According to PET-OMAD-S (machine-learned potential), InGaAlSb3 (Cm) has an elastic-constant Debye temperature T_D of 224.4 K.